{"compound": "ReK₂F₆", "space_group": "P3̄m1", "method": "HSE06", "calculated VBM–CBM gap [eV]": 4.08}